Relaxed structures from a DFT study of a neutral Be atom on Ga's site in H-covered GaP(001)-2×2

They can include metastable forms and reference structures, such as a clean host or a free molecule. Learned potentials proposed many of the starting structures, and made any amorphous part.

A slab (BeGa55H16P64, net moment 1 μB), relaxed in r2SCAN+rVV10 with the first 28 atoms held:
136
Lattice="10.8736 0 0 0 10.8736 0 0 0 35" pbc="T T F"
H 0.59 0.59 6
H 6.027 0.59 6
H 2.128 2.128 6
H 7.565 2.128 6
H 4.846 4.846 6
H 10.283 4.846 6
H 0.59 6.027 6
H 6.027 6.027 6
H 2.128 7.565 6
H 7.565 7.565 6
H 4.846 10.283 6
H 10.283 10.283 6
P 1.359 1.359 6.929
P 6.796 1.359 6.929
P 4.078 4.078 6.929
P 9.514 4.078 6.929
P 1.359 6.796 6.929
P 6.796 6.796 6.929
P 4.078 9.514 6.929
P 9.514 9.514 6.929
Ga 2.718 0 8.288
Ga 8.155 0 8.288
Ga 0 2.718 8.288
Ga 5.437 2.718 8.288
Ga 2.718 5.437 8.288
Ga 8.155 5.437 8.288
Ga 0 8.155 8.288
Ga 5.437 8.155 8.288
P 4.072 1.39 9.646
P 9.504 1.394 9.646
P 1.39 4.072 9.646
P 6.831 4.068 9.646
P 4.068 6.83 9.646
P 9.508 6.827 9.646
P 1.394 9.504 9.646
P 6.827 9.509 9.646
Ga 0.027 0.027 10.974
Ga 5.464 0.028 10.988
Ga 2.776 2.776 11.027
Ga 8.212 2.776 11.039
Ga 0.028 5.465 10.987
Ga 5.464 5.463 10.974
Ga 2.775 8.212 11.039
Ga 8.212 8.213 11.027
P 1.393 1.393 12.338
P 6.83 6.83 12.337
P 6.83 1.394 12.359
P 4.129 4.127 12.374
P 9.564 4.128 12.392
P 1.393 6.83 12.359
P 4.128 9.565 12.392
P 9.565 9.565 12.373
Ga 8.197 0.04 13.725
Ga 2.745 0.055 13.724
Ga 0.054 2.745 13.723
Ga 5.477 2.759 13.728
Ga 2.761 5.477 13.725
Ga 8.182 5.492 13.724
Ga 0.039 8.197 13.726
Ga 5.491 8.182 13.723
P 4.103 1.411 15.087
P 9.565 1.392 15.084
P 1.414 4.104 15.081
P 6.829 4.13 15.085
P 4.129 6.828 15.084
P 9.539 6.852 15.085
P 6.85 9.54 15.082
P 1.391 9.566 15.084
Ga 5.476 0.033 16.408
Ga 8.2 2.764 16.413
Ga 0.038 5.474 16.404
Ga 2.763 8.2 16.411
Ga 0.04 0.041 16.475
Ga 2.76 2.763 16.479
Ga 5.478 5.478 16.476
Ga 8.196 8.2 16.48
P 6.834 1.4 17.746
P 1.399 6.836 17.746
P 1.399 1.402 17.85
P 4.12 4.12 17.849
P 9.558 4.121 17.759
P 4.121 9.549 17.763
P 6.835 6.84 17.854
P 9.554 9.559 17.851
Ga 2.8 0.014 19.159
Ga 8.157 0.082 19.157
Ga 5.511 2.721 19.158
Ga 0.006 2.795 19.167
Ga 8.232 5.448 19.163
Ga 2.726 5.517 19.154
Ga 0.073 8.156 19.153
Ga 5.443 8.225 19.18
P 4.179 1.345 20.527
P 9.486 1.466 20.522
P 6.892 4.06 20.512
P 1.355 4.179 20.518
P 9.612 6.786 20.524
P 4.061 6.87 20.539
P 1.455 9.501 20.502
P 6.777 9.627 20.523
Ga 0.027 0.028 21.691
Ga 2.782 2.782 21.722
Ga 5.477 5.438 21.743
Ga 8.188 8.207 21.711
Ga 8.165 2.759 22.044
Ga 0.052 5.476 22.027
Ga 2.748 8.205 22.014
Ga 5.512 0.079 22.056
P 1.374 1.417 22.969
P 6.836 6.838 22.997
P 9.54 9.573 23.007
P 4.163 4.042 23.09
P 4.132 9.543 23.441
P 6.78 1.486 23.519
P 9.546 4.136 23.452
P 1.401 6.854 23.458
Ga 2.659 0.206 24.504
Be 5.42 2.964 24.51
Ga 8.377 0.022 24.556
Ga 0.074 2.547 24.557
Ga 3.009 5.456 24.568
Ga 8.111 5.696 24.592
Ga 5.551 7.969 24.588
Ga 10.684 8.271 24.575
P 3.681 2.074 25.533
P 2.011 3.532 25.642
P 6.195 4.684 25.628
P 7.464 8.948 25.687
P 0.757 10.217 25.694
P 10.058 0.904 25.996
P 4.669 6.295 26.011
P 9.028 7.374 26.004
H 1.831 3.675 27.04
H 6.56 4.365 26.957
H 7.123 9.277 27.02
H 1.125 9.9 27.022

A slab (BeGa55H16P64), relaxed in r2SCAN+rVV10 with the first 28 atoms held:
136
Lattice="10.8736 0 0 0 10.8736 0 0 0 35" pbc="T T F"
H 0.59 0.59 6
H 6.027 0.59 6
H 2.128 2.128 6
H 7.565 2.128 6
H 4.846 4.846 6
H 10.283 4.846 6
H 0.59 6.027 6
H 6.027 6.027 6
H 2.128 7.565 6
H 7.565 7.565 6
H 4.846 10.283 6
H 10.283 10.283 6
P 1.359 1.359 6.929
P 6.796 1.359 6.929
P 4.078 4.078 6.929
P 9.514 4.078 6.929
P 1.359 6.796 6.929
P 6.796 6.796 6.929
P 4.078 9.514 6.929
P 9.514 9.514 6.929
Ga 2.718 0 8.288
Ga 8.155 0 8.288
Ga 0 2.718 8.288
Ga 5.437 2.718 8.288
Ga 2.718 5.437 8.288
Ga 8.155 5.437 8.288
Ga 0 8.155 8.288
Ga 5.437 8.155 8.288
P 4.073 1.389 9.645
P 9.505 1.394 9.646
P 1.389 4.073 9.645
P 6.83 4.068 9.646
P 4.068 6.83 9.646
P 9.509 6.826 9.645
P 1.393 9.505 9.646
P 6.826 9.509 9.645
Ga 0.026 0.026 10.976
Ga 5.463 0.026 10.99
Ga 2.773 2.773 11.026
Ga 8.21 2.773 11.042
Ga 0.026 5.462 10.99
Ga 5.463 5.463 10.976
Ga 2.773 8.21 11.04
Ga 8.209 8.21 11.026
P 1.392 1.392 12.338
P 6.828 6.829 12.338
P 6.828 1.391 12.361
P 4.125 4.125 12.371
P 9.563 4.127 12.394
P 1.391 6.828 12.36
P 4.126 9.563 12.393
P 9.562 9.562 12.371
Ga 8.196 0.035 13.728
Ga 2.744 0.054 13.726
Ga 0.053 2.742 13.728
Ga 5.471 2.758 13.728
Ga 2.758 5.472 13.727
Ga 8.18 5.491 13.728
Ga 0.035 8.194 13.727
Ga 5.49 8.18 13.726
P 4.1 1.413 15.089
P 9.563 1.387 15.084
P 1.414 4.1 15.087
P 6.824 4.127 15.082
P 4.127 6.824 15.083
P 9.537 6.851 15.089
P 6.85 9.536 15.087
P 1.387 9.564 15.081
Ga 5.479 0.04 16.408
Ga 8.195 2.76 16.412
Ga 0.033 5.468 16.408
Ga 2.758 8.197 16.406
Ga 0.038 0.035 16.478
Ga 2.758 2.76 16.494
Ga 5.474 5.473 16.478
Ga 8.195 8.196 16.494
P 1.397 6.834 17.744
P 4.117 9.554 17.749
P 6.836 1.399 17.752
P 9.551 4.115 17.756
P 1.386 1.4 17.857
P 4.128 4.113 17.862
P 6.837 6.823 17.857
P 9.55 9.565 17.862
Ga 2.796 0.009 19.153
Ga 8.184 0.117 19.184
Ga 5.548 2.741 19.184
Ga 10.835 2.765 19.184
Ga 8.208 5.404 19.184
Ga 2.723 5.513 19.152
Ga 0.07 8.153 19.152
Ga 5.439 8.226 19.152
P 4.181 1.344 20.514
P 1.335 4.169 20.496
P 9.607 6.77 20.514
P 4.069 6.881 20.52
P 1.444 9.507 20.503
P 6.782 9.616 20.496
P 9.42 1.53 20.599
P 6.967 3.983 20.583
Ga 0.01 0.067 21.67
Ga 2.752 2.764 21.693
Ga 5.516 5.434 21.671
Ga 8.188 8.2 21.693
Ga 5.521 0.063 22.018
Be 8.184 2.769 21.987
Ga 0.015 5.43 22.018
Ga 2.747 8.205 22.004
P 1.394 1.396 22.981
P 4.121 4.12 22.981
P 6.831 6.831 22.981
P 9.556 9.557 22.981
P 6.909 1.48 23.367
P 9.471 4.042 23.367
P 1.39 6.825 23.447
P 4.126 9.562 23.447
Ga 8.396 0.011 24.516
Ga 2.696 0.262 24.547
Ga 0.067 2.556 24.516
Ga 5.288 2.8 24.517
Ga 2.98 5.413 24.549
Ga 8.151 5.665 24.517
Ga 5.54 7.973 24.549
Ga 10.691 8.256 24.547
P 2.033 3.471 25.683
P 6.197 4.755 25.684
P 7.482 8.919 25.683
P 0.751 10.201 25.694
P 10.069 0.883 25.99
P 3.604 1.927 25.991
P 4.642 6.31 26.009
P 9.025 7.348 25.991
H 1.703 3.813 27.015
H 6.539 4.415 27.015
H 7.141 9.249 27.015
H 1.089 9.865 27.026

A slab (BeGa55H16P64), relaxed in r2SCAN+rVV10 with the first 28 atoms held:
136
Lattice="10.8736 0 0 0 10.8736 0 0 0 35" pbc="T T F"
H 0.59 0.59 6
H 6.027 0.59 6
H 2.128 2.128 6
H 7.565 2.128 6
H 4.846 4.846 6
H 10.283 4.846 6
H 0.59 6.027 6
H 6.027 6.027 6
H 2.128 7.565 6
H 7.565 7.565 6
H 4.846 10.283 6
H 10.283 10.283 6
P 1.359 1.359 6.929
P 6.796 1.359 6.929
P 4.078 4.078 6.929
P 9.514 4.078 6.929
P 1.359 6.796 6.929
P 6.796 6.796 6.929
P 4.078 9.514 6.929
P 9.514 9.514 6.929
Ga 2.718 0 8.288
Ga 8.155 0 8.288
Ga 0 2.718 8.288
Ga 5.437 2.718 8.288
Ga 2.718 5.437 8.288
Ga 8.155 5.437 8.288
Ga 0 8.155 8.288
Ga 5.437 8.155 8.288
P 4.072 1.389 9.645
P 9.505 1.393 9.646
P 1.389 4.072 9.645
P 6.829 4.069 9.646
P 4.069 6.829 9.646
P 9.509 6.826 9.645
P 1.393 9.505 9.645
P 6.826 9.509 9.645
Ga 0.026 0.026 10.977
Ga 5.463 0.026 10.989
Ga 2.773 2.773 11.027
Ga 8.21 2.773 11.039
Ga 0.026 5.463 10.989
Ga 5.463 5.462 10.979
Ga 2.773 8.21 11.039
Ga 8.209 8.209 11.027
P 1.392 1.392 12.34
P 6.829 6.829 12.341
P 6.828 1.391 12.358
P 4.125 4.125 12.374
P 9.563 4.126 12.391
P 1.391 6.828 12.358
P 4.126 9.563 12.391
P 9.562 9.562 12.373
Ga 8.194 0.037 13.726
Ga 2.745 0.052 13.726
Ga 0.051 2.744 13.726
Ga 5.473 2.756 13.728
Ga 2.757 5.474 13.728
Ga 8.182 5.488 13.728
Ga 0.036 8.193 13.726
Ga 5.487 8.181 13.728
P 4.103 1.408 15.089
P 9.562 1.389 15.084
P 1.409 4.103 15.086
P 6.825 4.126 15.082
P 4.126 6.825 15.085
P 9.542 6.847 15.089
P 6.847 9.541 15.086
P 1.389 9.561 15.081
Ga 5.474 0.035 16.42
Ga 8.194 2.76 16.414
Ga 0.038 5.472 16.42
Ga 2.758 8.196 16.414
Ga 0.037 0.035 16.471
Ga 2.762 2.764 16.481
Ga 5.474 5.472 16.478
Ga 8.19 8.192 16.481
P 1.398 1.397 17.843
P 6.829 1.41 17.759
P 9.541 4.122 17.764
P 1.41 6.829 17.76
P 6.833 6.833 17.85
P 4.122 9.54 17.764
P 9.553 9.553 17.847
P 4.118 4.117 17.854
Ga 2.799 0.008 19.152
Ga 8.157 0.078 19.151
Ga 0.001 2.792 19.151
Ga 5.532 2.756 19.185
Ga 8.193 5.42 19.186
Ga 2.763 5.538 19.186
Ga 0.07 8.15 19.152
Ga 5.414 8.186 19.186
P 4.173 1.351 20.515
P 9.488 1.462 20.515
P 1.351 4.171 20.496
P 9.6 6.777 20.515
P 1.46 9.49 20.498
P 6.779 9.599 20.496
P 6.795 4.155 20.581
P 4.153 6.796 20.599
Ga 0.044 0.034 21.69
Ga 2.792 2.805 21.72
Be 5.483 5.468 21.703
Ga 8.147 8.16 21.72
Ga 5.487 0.028 21.996
Ga 8.146 2.806 21.97
Ga 0.049 5.464 21.996
Ga 2.785 8.167 21.967
P 4.208 4.205 22.9
P 6.746 6.743 22.9
P 1.408 1.41 22.975
P 9.544 9.542 22.974
P 6.837 1.405 23.44
P 9.545 4.115 23.44
P 1.406 6.836 23.438
P 4.115 9.545 23.438
Ga 2.7 0.258 24.542
Ga 0.098 2.541 24.541
Ga 5.239 2.852 24.496
Ga 3.014 5.407 24.497
Ga 8.098 5.712 24.494
Ga 5.545 7.938 24.496
Ga 10.693 8.25 24.538
Ga 8.412 10.85 24.54
P 2.053 3.485 25.668
P 6.189 4.765 25.697
P 7.469 8.899 25.666
P 0.757 10.193 25.689
P 10.075 0.876 25.999
P 3.606 1.931 25.981
P 4.634 6.318 26.004
P 9.021 7.343 25.978
H 1.724 3.84 26.997
H 6.531 4.426 27.028
H 7.115 9.23 26.995
H 1.095 9.855 27.021

A slab (BeGa55H16P64), relaxed in r2SCAN+rVV10 with the first 28 atoms held:
136
Lattice="10.8736 0 0 0 10.8736 0 0 0 35" pbc="T T F"
H 0.59 0.59 6
H 6.027 0.59 6
H 2.128 2.128 6
H 7.565 2.128 6
H 4.846 4.846 6
H 10.283 4.846 6
H 0.59 6.027 6
H 6.027 6.027 6
H 2.128 7.565 6
H 7.565 7.565 6
H 4.846 10.283 6
H 10.283 10.283 6
P 1.359 1.359 6.929
P 6.796 1.359 6.929
P 4.078 4.078 6.929
P 9.514 4.078 6.929
P 1.359 6.796 6.929
P 6.796 6.796 6.929
P 4.078 9.514 6.929
P 9.514 9.514 6.929
Ga 2.718 0 8.288
Ga 8.155 0 8.288
Ga 0 2.718 8.288
Ga 5.437 2.718 8.288
Ga 2.718 5.437 8.288
Ga 8.155 5.437 8.288
Ga 0 8.155 8.288
Ga 5.437 8.155 8.288
P 4.072 1.388 9.646
P 9.506 1.393 9.645
P 1.388 4.073 9.645
P 6.83 4.07 9.646
P 4.069 6.83 9.645
P 9.51 6.825 9.646
P 1.393 9.506 9.646
P 6.825 9.51 9.645
Ga 0.025 0.026 10.978
Ga 5.462 0.023 10.993
Ga 2.769 2.771 11.028
Ga 8.209 2.771 11.04
Ga 0.024 5.46 10.992
Ga 5.461 5.463 10.979
Ga 2.772 8.208 11.039
Ga 8.206 8.207 11.026
P 1.387 1.391 12.343
P 6.825 6.83 12.343
P 6.827 1.39 12.359
P 4.124 4.124 12.37
P 9.563 4.123 12.395
P 1.391 6.826 12.358
P 4.125 9.559 12.395
P 9.56 9.562 12.37
Ga 8.193 0.034 13.728
Ga 2.745 0.054 13.727
Ga 0.048 2.74 13.739
Ga 5.471 2.756 13.728
Ga 2.757 5.471 13.728
Ga 8.174 5.482 13.727
Ga 0.034 8.193 13.722
Ga 5.486 8.178 13.739
P 4.102 1.411 15.087
P 9.549 1.389 15.094
P 1.422 4.095 15.091
P 6.821 4.122 15.085
P 4.129 6.81 15.093
P 9.536 6.846 15.08
P 6.843 9.549 15.092
P 1.385 9.561 15.078
Ga 5.496 0.071 16.432
Ga 8.153 2.732 16.437
Ga 0.035 5.466 16.397
Ga 2.759 8.193 16.402
Ga 0.035 0.036 16.469
Ga 2.793 2.779 16.505
Ga 5.449 5.432 16.5
Ga 8.189 8.193 16.474
P 9.544 4.112 17.739
P 1.404 6.821 17.74
P 4.116 9.558 17.739
P 1.403 1.396 17.837
P 6.743 1.482 17.823
P 6.83 6.823 17.837
P 9.542 9.561 17.846
P 4.196 4.033 17.922
Ga 8.12 0.113 19.114
Be 5.507 2.715 19.128
Ga 10.872 2.787 19.136
Ga 2.758 5.475 19.113
Ga 0.071 8.15 19.135
Ga 5.433 8.222 19.136
Ga 2.831 0.039 19.156
Ga 8.194 5.401 19.157
P 4.257 1.422 20.417
P 6.803 3.971 20.401
P 9.488 1.452 20.501
P 1.351 4.166 20.487
P 9.599 6.764 20.496
P 4.058 6.879 20.503
P 1.461 9.503 20.479
P 6.777 9.61 20.484
Ga 2.788 2.739 21.647
Ga 5.497 5.429 21.646
Ga 0.042 0.033 21.675
Ga 8.184 8.195 21.676
Ga 5.459 0.066 21.949
Ga 8.141 2.788 21.95
Ga 0.047 5.459 21.986
Ga 2.747 8.202 21.987
P 1.409 1.398 22.957
P 4.111 4.116 22.971
P 6.828 6.817 22.956
P 9.55 9.551 22.97
P 6.827 1.4 23.427
P 9.537 4.111 23.419
P 1.393 6.834 23.437
P 4.117 9.564 23.42
Ga 2.692 0.258 24.539
Ga 0.1 2.539 24.521
Ga 5.252 2.82 24.541
Ga 2.975 5.412 24.541
Ga 8.127 5.694 24.537
Ga 5.535 7.974 24.521
Ga 10.689 8.257 24.545
Ga 8.405 10.855 24.535
P 2.027 3.478 25.672
P 6.192 4.757 25.678
P 7.465 8.916 25.666
P 0.756 10.193 25.674
P 10.069 0.885 25.974
P 3.59 1.918 25.989
P 4.633 6.324 25.981
P 9.026 7.354 25.984
H 1.683 3.81 27.003
H 6.531 4.43 27.012
H 7.116 9.248 26.996
H 1.089 9.861 27.008

A slab (BeGa55H16P64), relaxed in r2SCAN+rVV10 with the first 28 atoms held:
136
Lattice="10.8736 0 0 0 10.8736 0 0 0 35" pbc="T T F"
H 0.59 0.59 6
H 6.027 0.59 6
H 2.128 2.128 6
H 7.565 2.128 6
H 4.846 4.846 6
H 10.283 4.846 6
H 0.59 6.027 6
H 6.027 6.027 6
H 2.128 7.565 6
H 7.565 7.565 6
H 4.846 10.283 6
H 10.283 10.283 6
P 1.359 1.359 6.929
P 6.796 1.359 6.929
P 4.078 4.078 6.929
P 9.514 4.078 6.929
P 1.359 6.796 6.929
P 6.796 6.796 6.929
P 4.078 9.514 6.929
P 9.514 9.514 6.929
Ga 2.718 0 8.288
Ga 8.155 0 8.288
Ga 0 2.718 8.288
Ga 5.437 2.718 8.288
Ga 2.718 5.437 8.288
Ga 8.155 5.437 8.288
Ga 0 8.155 8.288
Ga 5.437 8.155 8.288
P 4.076 1.386 9.647
P 9.506 1.393 9.644
P 1.386 4.076 9.647
P 6.829 4.07 9.643
P 4.07 6.829 9.643
P 9.513 6.824 9.647
P 1.393 9.506 9.644
P 6.824 9.513 9.647
Ga 0.022 0.022 10.974
Ga 5.46 0.023 11.003
Ga 2.771 2.772 11.024
Ga 8.205 2.769 11.039
Ga 0.023 5.46 11.003
Ga 5.46 5.459 10.979
Ga 2.768 8.205 11.039
Ga 8.2 8.2 11.025
P 1.388 1.389 12.334
P 6.823 6.823 12.341
P 6.821 1.4 12.367
P 4.123 4.123 12.371
P 9.547 4.126 12.398
P 1.4 6.821 12.367
P 4.126 9.547 12.398
P 9.558 9.558 12.364
Ga 2.741 0.046 13.717
Ga 8.187 0.031 13.717
Ga 0.045 2.741 13.717
Ga 5.49 2.791 13.749
Ga 2.791 5.491 13.749
Ga 8.137 5.459 13.749
Ga 5.459 8.136 13.749
Ga 0.03 8.187 13.717
P 4.098 1.415 15.069
P 9.548 1.392 15.075
P 1.414 4.099 15.068
P 9.526 6.842 15.069
P 1.392 9.548 15.073
P 6.841 9.526 15.067
P 6.736 4.204 15.153
P 4.203 6.737 15.154
Ga 5.467 0.029 16.38
Ga 8.152 2.789 16.363
Ga 0.03 5.466 16.38
Be 5.467 5.465 16.44
Ga 2.787 8.153 16.363
Ga 0.031 0.029 16.451
Ga 2.787 2.789 16.475
Ga 8.152 8.154 16.475
P 6.827 1.397 17.722
P 9.54 4.111 17.726
P 4.195 4.195 17.742
P 6.744 6.744 17.738
P 1.397 6.827 17.722
P 4.111 9.54 17.726
P 1.4 1.4 17.819
P 9.537 9.538 17.822
Ga 2.792 -0.001 19.119
Ga 8.149 0.072 19.119
Ga 5.481 2.749 19.085
Ga 10.867 2.787 19.119
Ga 2.755 5.487 19.085
Ga 8.187 5.458 19.085
Ga 0.066 8.143 19.119
Ga 5.452 8.181 19.085
P 4.172 1.346 20.477
P 9.488 1.449 20.491
P 6.882 4.055 20.469
P 1.349 4.169 20.462
P 9.591 6.765 20.477
P 4.052 6.885 20.484
P 1.446 9.491 20.476
P 6.768 9.588 20.462
Ga 0.036 0.028 21.673
Ga 2.747 2.755 21.667
Ga 5.473 5.465 21.666
Ga 8.183 8.191 21.667
Ga 5.479 0.022 21.972
Ga 8.173 2.766 21.984
Ga 0.043 5.459 21.972
Ga 2.745 8.194 21.984
P 1.392 1.393 22.966
P 4.11 4.109 22.966
P 6.828 6.828 22.966
P 9.546 9.545 22.967
P 6.827 1.389 23.425
P 9.549 4.111 23.425
P 1.389 6.827 23.425
P 4.111 9.549 23.425
Ga 2.687 0.253 24.543
Ga 0.098 2.533 24.542
Ga 5.25 2.815 24.541
Ga 2.97 5.404 24.541
Ga 8.124 5.69 24.541
Ga 5.535 7.97 24.541
Ga 10.687 8.252 24.543
Ga 8.406 10.841 24.542
P 2.027 3.476 25.668
P 6.195 4.745 25.666
P 7.463 8.913 25.669
P 0.758 10.182 25.667
P 10.065 0.874 25.975
P 3.593 1.91 25.978
P 4.628 6.311 25.974
P 9.029 7.347 25.978
H 1.691 3.812 27
H 6.531 4.409 26.998
H 7.127 9.25 27
H 1.094 9.846 26.999

A slab (BeGa55H16P64), relaxed in r2SCAN+rVV10 with the first 28 atoms held:
136
Lattice="10.8736 0 0 0 10.8736 0 0 0 35" pbc="T T F"
H 0.59 0.59 6
H 6.027 0.59 6
H 2.128 2.128 6
H 7.565 2.128 6
H 4.846 4.846 6
H 10.283 4.846 6
H 0.59 6.027 6
H 6.027 6.027 6
H 2.128 7.565 6
H 7.565 7.565 6
H 4.846 10.283 6
H 10.283 10.283 6
P 1.359 1.359 6.929
P 6.796 1.359 6.929
P 4.078 4.078 6.929
P 9.514 4.078 6.929
P 1.359 6.796 6.929
P 6.796 6.796 6.929
P 4.078 9.514 6.929
P 9.514 9.514 6.929
Ga 2.718 0 8.288
Ga 8.155 0 8.288
Ga 0 2.718 8.288
Ga 5.437 2.718 8.288
Ga 2.718 5.437 8.288
Ga 8.155 5.437 8.288
Ga 0 8.155 8.288
Ga 5.437 8.155 8.288
P 4.072 1.389 9.647
P 9.507 1.392 9.643
P 1.39 4.073 9.646
P 6.829 4.07 9.643
P 4.071 6.827 9.644
P 9.51 6.827 9.647
P 1.391 9.508 9.644
P 6.825 9.509 9.647
Ga 0.022 0.022 10.98
Ga 5.464 0.027 10.992
Ga 2.767 2.767 11.035
Ga 8.204 2.768 11.039
Ga 0.018 5.455 10.992
Ga 5.46 5.458 10.98
Ga 2.767 8.204 11.033
Ga 8.204 8.204 11.035
P 1.376 1.392 12.346
P 6.829 6.813 12.346
P 6.826 1.39 12.361
P 4.133 4.117 12.377
P 9.557 4.12 12.391
P 1.387 6.824 12.353
P 4.122 9.559 12.385
P 9.553 9.57 12.377
Ga 2.738 0.049 13.717
Ga 8.213 0.068 13.749
Ga 0.006 2.714 13.749
Ga 5.504 2.775 13.749
Ga 8.151 5.444 13.749
Ga 2.752 5.464 13.716
Ga 0.026 8.189 13.716
Ga 5.485 8.174 13.716
P 4.104 1.408 15.069
P 1.398 4.094 15.067
P 4.13 6.809 15.073
P 9.531 6.835 15.069
P 6.844 9.541 15.067
P 1.372 9.567 15.071
P 9.472 1.468 15.154
P 6.905 4.035 15.152
Ga 5.504 0.066 16.401
Ga 10.866 0.066 16.426
Be 8.186 2.751 16.377
Ga 5.504 5.428 16.426
Ga 10.865 5.427 16.401
Ga 2.75 8.189 16.382
Ga 2.75 2.752 16.454
Ga 8.187 8.189 16.454
P 6.913 1.476 17.637
P 9.459 4.022 17.64
P 1.379 6.816 17.714
P 4.119 9.556 17.718
P 1.382 1.391 17.821
P 4.117 4.109 17.825
P 6.828 6.819 17.821
P 9.545 9.554 17.825
Ga 2.788 0.001 19.116
Ga 8.13 0.109 19.082
Ga 5.54 2.688 19.082
Ga 10.827 2.803 19.082
Ga 8.246 5.397 19.082
Ga 2.715 5.505 19.116
Ga 0.062 8.146 19.116
Ga 5.432 8.219 19.116
P 4.178 1.337 20.474
P 9.486 1.449 20.483
P 6.883 4.052 20.468
P 1.323 4.159 20.458
P 9.598 6.757 20.474
P 4.05 6.885 20.488
P 1.446 9.49 20.473
P 6.776 9.613 20.458
Ga 0.032 0.03 21.665
Ga 2.745 2.754 21.652
Ga 5.475 5.46 21.665
Ga 8.182 8.191 21.652
Ga 5.479 0.022 21.976
Ga 8.177 2.76 21.977
Ga 0.041 5.457 21.976
Ga 2.74 8.197 21.985
P 1.394 1.391 22.958
P 4.105 4.108 22.959
P 6.827 6.832 22.958
P 9.545 9.541 22.958
P 6.827 1.39 23.424
P 9.546 4.11 23.424
P 1.389 6.826 23.425
P 4.11 9.547 23.426
Ga 2.686 0.253 24.538
Ga 0.099 2.533 24.535
Ga 5.248 2.814 24.535
Ga 2.969 5.403 24.537
Ga 8.123 5.691 24.535
Ga 5.535 7.969 24.537
Ga 10.685 8.251 24.538
Ga 8.405 10.839 24.535
P 2.026 3.474 25.664
P 6.193 4.745 25.659
P 7.463 8.912 25.665
P 0.756 10.181 25.661
P 10.064 0.873 25.967
P 3.593 1.909 25.974
P 4.627 6.31 25.97
P 9.028 7.345 25.973
H 1.69 3.809 26.997
H 6.53 4.41 26.991
H 7.127 9.249 26.997
H 1.091 9.846 26.994

A slab (BeGa55H16P64), relaxed in r2SCAN+rVV10 with the first 28 atoms held:
136
Lattice="10.8736 0 0 0 10.8736 0 0 0 35" pbc="T T F"
H 0.59 0.59 6
H 6.027 0.59 6
H 2.128 2.128 6
H 7.565 2.128 6
H 4.846 4.846 6
H 10.283 4.846 6
H 0.59 6.027 6
H 6.027 6.027 6
H 2.128 7.565 6
H 7.565 7.565 6
H 4.846 10.283 6
H 10.283 10.283 6
P 1.359 1.359 6.929
P 6.796 1.359 6.929
P 4.078 4.078 6.929
P 9.514 4.078 6.929
P 1.359 6.796 6.929
P 6.796 6.796 6.929
P 4.078 9.514 6.929
P 9.514 9.514 6.929
Ga 2.718 0 8.288
Ga 8.155 0 8.288
Ga 0 2.718 8.288
Ga 5.437 2.718 8.288
Ga 2.718 5.437 8.288
Ga 8.155 5.437 8.288
Ga 0 8.155 8.288
Ga 5.437 8.155 8.288
P 4.076 1.386 9.643
P 9.499 1.396 9.647
P 1.397 4.07 9.647
P 6.827 4.072 9.642
P 4.078 6.817 9.647
P 9.513 6.823 9.64
P 1.39 9.508 9.641
P 6.817 9.524 9.647
Ga 0.017 0.024 10.97
Ga 5.478 0.056 11.015
Ga 2.798 2.784 11.041
Ga 0.019 5.45 10.983
Ga 5.433 5.418 11.001
Ga 2.768 8.198 11.025
Ga 8.193 8.2 11.012
Ga 8.162 2.74 11.055
P 1.393 1.387 12.322
P 1.395 6.811 12.346
P 6.819 6.814 12.322
P 6.739 1.468 12.425
P 4.202 4.032 12.433
P 9.545 4.115 12.371
P 4.119 9.562 12.372
P 9.543 9.564 12.355
Ga 2.768 0.077 13.718
Ga 8.147 0.061 13.674
Ga 0.038 2.732 13.697
Be 5.457 2.745 13.685
Ga 2.785 5.423 13.673
Ga 8.131 5.439 13.716
Ga 0.023 8.184 13.694
Ga 5.476 8.169 13.697
P 4.176 1.487 14.967
P 6.726 4.03 14.964
P 1.407 4.09 15.05
P 9.517 6.828 15.045
P 1.384 9.562 15.044
P 9.544 1.377 15.052
P 4.116 6.806 15.051
P 6.836 9.536 15.051
Ga 5.439 0.062 16.325
Ga 8.141 2.767 16.329
Ga 0.024 0.025 16.429
Ga 2.783 2.723 16.399
Ga 5.483 5.42 16.394
Ga 0.024 5.457 16.357
Ga 2.747 8.183 16.362
Ga 8.178 8.183 16.433
P 6.82 1.384 17.701
P 9.527 4.099 17.694
P 1.384 6.821 17.706
P 4.108 9.553 17.696
P 1.396 1.388 17.793
P 4.105 4.102 17.804
P 6.816 6.808 17.792
P 9.541 9.54 17.811
Ga 8.143 0.068 19.106
Ga 5.496 2.703 19.105
Ga 10.859 2.776 19.092
Ga 8.218 5.428 19.104
Ga 2.713 5.497 19.104
Ga 0.06 8.139 19.112
Ga 5.423 8.213 19.093
Ga 2.782 10.866 19.105
P 4.16 1.326 20.479
P 9.484 1.444 20.475
P 6.877 4.047 20.464
P 1.325 4.157 20.458
P 9.596 6.762 20.48
P 4.045 6.882 20.474
P 1.441 9.484 20.465
P 6.764 9.591 20.459
Ga 0.029 0.021 21.663
Ga 2.736 2.749 21.66
Ga 5.466 5.461 21.661
Ga 8.175 8.185 21.663
Ga 5.472 0.012 21.978
Ga 8.173 2.755 21.979
Ga 0.035 5.451 21.979
Ga 2.735 8.191 21.981
P 1.384 1.385 22.959
P 4.1 4.105 22.955
P 6.821 6.821 22.96
P 9.539 9.54 22.958
P 6.822 1.383 23.417
P 9.54 4.103 23.422
P 1.384 6.821 23.419
P 4.104 9.54 23.422
Ga 2.679 0.248 24.539
Ga 0.092 2.525 24.539
Ga 5.241 2.808 24.533
Ga 2.963 5.397 24.537
Ga 8.116 5.682 24.538
Ga 5.529 7.962 24.539
Ga 10.68 8.247 24.537
Ga 8.4 10.834 24.537
P 2.019 3.47 25.658
P 6.188 4.736 25.656
P 7.456 8.907 25.659
P 0.75 10.174 25.659
P 10.056 0.868 25.967
P 3.587 1.904 25.966
P 4.621 6.303 25.967
P 9.023 7.339 25.967
H 1.684 3.805 26.99
H 6.523 4.399 26.988
H 7.121 9.243 26.991
H 1.083 9.837 26.992
